Simulation summary

the reaction HI* → H* + I* on Al/Ir-terminated IrAl(110) precovered with 4.9 I per nm², 1.02 nm² cell
functional: r²SCAN+rVV10//rev-vdW-DF2
remark: the same calculation in rev-vdW-DF2 missed its lab check on clean surfaces' barriers
activation barrier from the adsorbed reactant: 0.18 eV
reverse activation barrier from the separately adsorbed products: 1.17 eV